At the DFT-r2SCAN level, YScSe2 (P63/mmc, No. 194) shows a formation energy of -1.9 eV/atom. According to DFT-r2SCAN, NbMoN (P4/nmm, No. 129) has a formation energy of -0.9 eV/atom. At the r2SCAN+rVV10 level, ZnPO3I (P21, No. 4) shows a formation energy of -1.8 eV/atom. According to DFT-PBE, Ce2CoRh3 (R-3m, No. 166) has a formation energy of -0.6 eV/atom.